We ran r²SCAN on an Au₄BaRb₂(110) slab in I4̄2d (remark: perhaps lowered by a distortion) and found that its surface energy is 0.34 J/m².
We ran r²SCAN on Ru₃Ta₂Sr in P4/mmm and found that its largest atomic moment is 0.15 μB, its magnetisation is 0.00 T, its size of the spin polarisation at Fermi level is 0.00 % and its lead of parallel spins over the best other order is -8.6 meV per magnetic atom.
When a Sn₄ZnPd₉Sc₅(130) slab in I4̄ is calculated with r²SCAN, the surface energy is 1.36 J/m².
We ran r²SCAN on Ti₂Ge₂N in P6₃mc and found that its energy of formation is -0.81 eV per atom.
When BiPt₂YPr₄ in I4/mcm is calculated with r²SCAN, the energy of formation is -0.96 eV per atom.
We ran r²SCAN on SnPt₂Y in P6₃/mmc and found that its shear modulus is 54 GPa and its Young's modulus is 144 GPa.
We ran r²SCAN on AlScBeO₄ in Pnma and found that its volume is 9.4 Å³ per atom.
When a Hf₂Sc₃Si₃(101̄2) slab in P6₃/mcm is calculated with r²SCAN, the work function is 3.86 eV.
When a SmBO₃(101) slab in Pnma is calculated with r²SCAN, the surface energy is 1.16 J/m².
When a Mn₄GeAs(001) slab in P4mm (slab: large) is calculated with RPBE (remark: relaxed again to a volume 8% smaller than its try's), the adsorption energy of C by RPBE is 2.71 eV, the adsorption energy of O by RPBE is 0.66 eV and the adsorption energy of C less that of O by RPBE is 2.05 eV.
We ran GGA-PBEsol on Pd5PtSb2 in Pbam and found that its net moment is 0.00 μB per atom.
When V₅Ag₆TlF₃₆ in C2/m is calculated with r²SCAN, the volume is 15.3 Å³ per atom.
We ran PET-MAD, on structures that it relaxed and DFT didn't on an ordered RuAs₀.₅P₀.₅(101) slab in P2₁/m (remark: on (101), next to Ru) and found that its barrier to splitting gaseous CH4 by a learned potential, which relaxed the structures is 1.18 eV, its barrier to splitting adsorbed CH4 by a learned potential, which relaxed the structures is 1.38 eV, its transition-state energy for splitting CH4 by a learned potential, which relaxed the structures is 1.18 eV and its energy of CH4's fragments side by side by a learned potential, which relaxed the structures is 0.83 eV.
When VLi₃Se₄ in P4̄3m is calculated with r2SCAN+rVV10, the energy of formation is -1.06 eV per atom.
When KBa7Bi2SbTe3 in P21/m is calculated with r2SCAN+rVV10, the computed band gap is 1.31 eV.
We ran HSE on Pt₃Nb in Pmmn and found that its computed band gap is 0.00 eV.